Calculated properties

G0W0 with spin-orbit coupling predicts that Cd3Sn2TeI4Br4 [P-3m1] has a calculated band gap of 1.26 eV. When Ta2O5 (phase not stated) is measured, the density is 8.2 g/cm³ (printed as specific gravity) and the cohesive energy is 7.16 eV per atom (atomization enthalpy at 298 K, from measured heats, thermochemical cycle). r2SCAN+rVV10 gives orthorhombic Ta₂O₅ [Imma] a density of 6.91 g/cm³, an energy above competing phases of 99 meV/atom and a cohesive energy of 7.45 eV/atom.